{"compound": "a-InGaZnO4 cooled at a rate of 3 × 10¹² K/s", "system": "O atom (bonded to 2 In and 1 Ga; 2.29 Å from the defect) at an O vacancy (charge +2; the missing O was bonded to 3 In and 1 Zn; nearest metals In at 2.2 Å, In at 2.3 Å, In at 2.6 Å, Zn at 2.7 Å and Ga at 3.1 Å)", "method": "HSE06 on r2SCAN geometries", "remark": "such values missed their lab check; a learned potential made the glass", "quadrupole coupling C_Q of ¹⁷O [MHz]": 6.21}